Al7Ni16Dy6 (Fm-3m, #225) by r2SCAN => density ρ 8.20 g/cm³, D(E_F) 0.73 per eV per atom